Calculated properties

Formula, Symmetry, Case, Theory, Remark, "Effective Ea of diffusion by the Y vacancy mechanism at 300 °C, basal plane, sum of formation and migration energies [eV]", "Q_eff for basal-plane diffusion via divacancies at 300 °C, E_f + Em [eV]", "Effective activation energy of diffusion perpendicular to the c axis at 300 °C, Y interstitial mechanism, formation and migration included [eV]"
YAl3, P63/mmc, 0.2 at% Y above stoichiometry, PBEsol + dilute-defect thermodynamics, the same calculation in r2SCAN missed its lab check on diffusion in compounds; a lower path may exist, 7.20, 6.97, 4.45